- Co₄AgNb [F-43m]: TM (remark: doubtful) mean atomic volume 12.4 A^3/atom